{"formula": "CoAl2SO8", "sg": "Cmmm", "case": "(001) plane strained biaxially by +0.8%", "xc": "r²SCAN", "highest spin moment of any atom [μ_B]": 0.770, "energy difference ΔE with respect to the unstrained lattice [meV per atom]": 1.277, "average in-plane stress (σ_xx + σ_yy)/2 (tensile > 0) [GPa]": 3.520}
{"formula": "Ca6MoWO12", "sg": "R-3", "xc": "r²SCAN", "mean atomic volume [Å3/atom]": 14}
{"formula": "Zr4NiPdGe2Si2", "sg": "Cm", "xc": "PET-OMat-S (machine-learned potential)", "mean atomic volume [Å3/atom]": 17}
{"formula": "SnGeSTe", "sg": "Pm", "xc": "LDA", "remark": "doubtful: it includes the strain energy of another functional's geometry", "formation enthalpy [eV/atom]": -0.3}
{"formula": "ordered Zr0.5Ti0.5O2", "sg": "P2/c", "case": "ε_biax = -3% in the (010) plane, all other strains zero", "xc": "r²SCAN", "average nearest-neighbor distance [Å]": 1.896, "d_min(O–first shell) [Å]": 1.826, "distance from O to its farthest first-shell neighbor [Å]": 1.909}
{"formula": "AlGa4NP4", "sg": "P1", "case": "(001) plane strained biaxially by -0.8%", "xc": "r²SCAN", "theoretical lowest direct band-gap energy E_dir [eV]": 2.159}
{"formula": "Ca2Ni3CuSnSi", "sg": "P3m1", "case": "lattice fixed to that of Ca2Ni3CuSiGe", "xc": "r²SCAN", "density of states N(E) averaged over approximately E_F ± 0.2 eV [states/eV per atom]": 0.496, "Hill-averaged shear modulus G_H [GPa]": 41.17, "Hill-averaged Young's modulus [GPa]": 107.4, "C11 [GPa]": 213.2, "C12 [GPa]": 90.45, "C13 [GPa]": 41.77}
{"formula": "ordered SnS1.5Se0.5", "sg": "C2/m", "xc": "PET-OMat-S+D3(BJ) (machine-learned potential)", "formation enthalpy [eV/atom]": -0.5}